r2SCAN predicts that RhZrSi (Pnma, orthorhombic) has an energy of formation of -1.16 eV/atom.
r2SCAN predicts that Bi₂ZnBa₂ (Pmmn, orthorhombic) has an energy of formation of -0.92 eV/atom.
r2SCAN+rVV10 gives LuTlSe₂ (R3̄m, rhombohedral) an energy of formation of -1.55 eV/atom.
optB86b-vdW predicts that Th₂ONTe₂ (Immm, orthorhombic) has an energy of formation of -2.14 eV/atom.